Simulation summary

rev-vdW-DF2 run on clean Cu(111), ordered monolayer of the alkyne C20H38 (R-C≡CH → RCC* + ½ H2, R = octadecyl), surface density 4.55 molecules per nm², 1 in each cell (remark: not checked against measurements) finished: energy of reaction per attached molecule starting from the unfunctionalised substrate and the gas (negative if downhill) = -2.13 eV, areal reaction energy ΔE/A (uncoated surface and gas as reference, ΔE < 0 favorable) = -9.7 eV/nm², work function of the bare surface = 5.09 eV